Task: estimate the r²SCAN result for Fe₂YGeSi (I4mm).
Answer: L* 74, a* 2, b* (CIELAB color) 7 and chroma (C*_ab) 8